Within HSE06, Ti3Al5 (Pmm2, #25) is found to have an average DOS within approximately ±0.2 eV of the Fermi level of 0.603 states/eV per atom.

Within HSE06, MgHfAg4 (Cmmm, #65) (at 1.5 GPa) is found to have an average DOS within approximately ±0.2 eV of the Fermi level of 0.328 states/eV per atom.

ordered Sr0.5Ca1.5Ga (P4mm, #99) was studied in r2SCAN (remark: doubtful), where its average DOS within approximately ±0.2 eV of the Fermi level equals 0.652 states/eV per atom.

Within r²SCAN+SOC, AuZn5 (P-62m, #189) (at 7.5 GPa) is found to have an average DOS within approximately ±0.2 eV of the Fermi level of 0.149 states/eV per atom.